First-principles data

| Crystal | Space group | Case | Method | Result | experiment |
|---|---|---|---|---|---|
| rutile-type tantalum dioxide | - | - | RPA on RPBE's orbitals, for r2SCAN's lowest face | E_surf (RPA) 1.34 J m⁻² | - |
| Mn2Nb(10-10) | No. 194 | - | r2SCAN | r2SCAN molecular adsorption energy of H2O -0.80 eV | - |
| Ni9MgLu2 | No. 160 | - | r2SCAN | calculated density 9.46 g/cm^3; formation energy with respect to competing phases -1 meV atom⁻¹; cohesive energy 4.69 eV atom⁻¹; Fermi-level density of states 0.68 per eV per atom | - |
| SrO3 | No. 41 | - | the study of doping limits (r2SCAN, against HSE06's band edges) | EF − EV at the p-type doping limit -0.72 eV | - |
| W2MgO6(011) | No. 31 | - | r2SCAN+U+rVV10 | surface energy γ 1.25 J m⁻² | - |
| ZrHf3O(001) | No. 8 | - | r2SCAN+rVV10 | surface energy γ 2.10 J m⁻² | - |
| Ga2V3O8 | Cmce | (110) surface | r2SCAN | electron work function 4.95 eV | - |
| InHg2CuSe4 | No. 82 | - | r2SCAN+rVV10 | calculated band gap Eg 0.00 eV | - |
| Ti3Mg | No. 221 | - | r2SCAN | total magnetic moment per atom 0.00 μB/atom | - |
| Ir2MnHf | No. 123 | - | r2SCAN | bulk modulus B 220 GPa | - |
| MnSi2 (manganese disilicide) | No. 123 | spin-unpolarized | r2SCAN | calculated band gap Eg 0.00 eV | - |
| Li3AlGeO5 | Pna21 | (010) surface | r2SCAN+rVV10 | CBM depth below vacuum (semi-local functional) 1.84 eV; IE (semilocal DFT) 6.71 eV | - |
| Cu3BaO4 | No. 65 | - | HSE06, on the structure from r2SCAN+U, of the electrons alone, at long wavelengths | refractive index 2.067; birefringence δ 0.480 | - |
| AlMgSi(112) | No. 62 | - | r2SCAN | electron work function 3.96 eV | - |
| ScSr2SbO6 | No. 14 | neutral strontium vacancy, Sr-rich limit | r2SCAN+rVV10 | E_f 10.33 eV | - |
| TiSr3O5 | No. 140 | - | HSE06 | calculated band gap Eg 4.56 eV | - |
| SnPdTm | No. 62 | - | r2SCAN | average volume per atom 21.3 Å^3/atom | - |
| Be15Ni8Hf6(110) | No. 225 | spin-unpolarized | PBEsol | surface energy γ 2.54 J m⁻² | - |
| Sn3Y7C2(001) | No. 139 | - | r2SCAN+rVV10 | electron work function 3.11 eV | - |
| Ga2YGdO6 | No. 26 | - | r2SCAN | calculated density 7.20 g/cm^3; formation energy with respect to competing phases 28 meV atom⁻¹; cohesive energy 6.05 eV atom⁻¹ | - |
| Mg2Si (magnesium silicide) | No. 62 | (100) facet | r2SCAN | r2SCAN molecular adsorption energy of NH3 -0.93 eV | - |
| TiRe3 | P4/mmm | - | r2SCAN | total magnetic moment per atom 0.00 μB/atom | - |
| BeZn2O3 | No. 36 | - | r2SCAN+rVV10 | electron density-of-states effective mass 0.33 m₀; valence-band DOS effective mass 2.11 m₀; closest approach in energy of the next band to the lowest conduction band in the vicinity of the CBM 4.05 eV; minimum directional electron effective mass 0.33 m₀; electron effective mass in the heaviest direction 0.35 m₀; magnitude of the exchange splitting of the conduction band edge 0.00 eV | - |
| C15 W2Hf | No. 227 | - | r2SCAN | calculated density 16.69 g/cm^3; formation energy with respect to competing phases -170 meV atom⁻¹; cohesive energy 7.64 eV atom⁻¹; Fermi-level density of states 0.36 per eV per atom | density 16.8 g/cm³ (approximate) |